DFT results

Crystal; Space group; Case; Method; Remark; ΔE_f [eV]
InGaN2; P3m1; neutral N vacancy (site 2 of 6), 36-atom cell, from the pure elements; LDA; doubtful: it includes the strain energy of another functional's geometry; 2.44
PbCl2; #225; neutral chlorine vacancy (VCl), 24-atom supercell, Cl-rich conditions; MACE-MPA-0 (machine-learned potential); -; 2.57